DFT results

## Zn₆SeS₂Te₃ in P31m, No. 157, -0.8% biaxial strain in the (0001) plane
PBEsol results
mean atomic volume: 23.7 Å3/atom

## Ba2RuSnO6 in Fm-3m
PBEsol results
mean atomic volume: 13.4 Å3/atom

## HgNiCa in Pnma, No. 62
PBE results
highest spin magnetic moment among all atomic sites: 0.000 μ_B

## BiAsSe₂Te in R3m, No. 160, on the lattice of BiSbSe2Te
GW (G0W0 from PBE) results
calculated direct gap Eg,dir: 0.693 eV

## Hf₃S₄Se₂ in P3̄m1, No. 164, +2% biaxial strain in the (0001) plane, other dimensions held
LDA results
calculated electronic band gap: 0.17 eV

## CuMn₃N in P4̄m2, No. 115
PBE results
remark: doubtful
heat of formation: -0.13 eV/atom

## Co₃VTi₂ in P3m1, No. 156, at 6 GPa
PBE results
density of states within about 0.2 eV of the Fermi energy: 1.195 states/eV per atom
spin polarization P close to the Fermi level: -11.50 %
highest spin magnetic moment among all atomic sites: 0.855 μ_B

## CsLiH4SO5 in Cm
PBE results
low-frequency dielectric constant: 6.4

## Cu3Au-type Ag₃Au
rSCAN results
heat of formation: -0.06 eV/atom

## GaAlO3 in Pmn21, -1% biaxial strain in the (001) plane
LDA results
remark: doubtful
hole conductivity effective mass (directional harmonic mean): 2.290 m0

## Sn₂ZnMgO₆ in R3, No. 146
HSE06@PBE results
calculated direct gap Eg,dir: 4.206 eV

## MoS₂, freestanding sheet, +1.5% biaxial strain in its plane
PBE results
strain-induced change in total energy: 6.345 meV/atom
average in-plane stress σ2D (+ tensile, − compressive): 2.333 N/m

## SiGe in Cm, No. 8, at 1.5 GPa
Tersoff (force field) results
softest optical mode frequency at q = 0 (negative if unstable): 143.0 cm-1

## PbHgNa₂Li₄ in P4/mmm, No. 123, -0.8% biaxial strain in the (001) plane
PBEsol results
a: 4.931 angstrom
c: 6.730 angstrom
calculated density: 4.886 g/cm³
mean nearest-neighbor separation: 2.976 angstrom
minimum first-shell distance around Pb: 2.966 angstrom
largest Pb–ligand distance in the first coordination shell: 3.487 angstrom

## AgBF₄ in Cmcm, No. 63
PBE results
low-frequency dielectric constant: 6.1

## TiVSi4 in F222
PBE results
mean atomic volume: 13.4 Å3/atom

## Pb₄C₃Ge in Amm2, No. 38, -2% biaxial strain in the (010) plane
BLYP results
density of states within about 0.2 eV of the Fermi energy: 0.264 states/eV per atom
strain-induced change in total energy: 6.185 meV/atom
average of the two in-plane principal stresses (tension taken as positive): -2.023 GPa

## NbTaCN in P3m1, No. 156
PBEsol results
bulk modulus K: 321 GPa

## In2AlN3 in P3m1
SevenNet-l3i5+D3(BJ) (machine-learned potential) results
bulk modulus K: 144 GPa

## Zn₅Cu₄Ni in P4/mmm, No. 123, +1.6% biaxial strain in the (001) plane
PBE results
a: 2.767 angstrom
c: 16.91 angstrom
calculated density: 8.210 g/cm³
mean nearest-neighbor separation: 2.576 angstrom
minimum first-shell distance around Zn: 2.518 angstrom
largest Zn–ligand distance in the first coordination shell: 2.767 angstrom

## NaCdBO3 in C2/c
PBEsol results
heat of formation: -1.83 eV/atom

## rock-salt VN in Fm3̄m, No. 225
r²SCAN+SOC results
density of states within about 0.2 eV of the Fermi energy: 0.829 states/eV per atom

## WSnO₅ in I4mm, No. 107
LDA results
remark: doubtful: it includes the strain energy of another functional's geometry
heat of formation: -1.97 eV/atom

## WTi4C5 in R-3m
TPSS results
calculated electronic band gap: 0.00 eV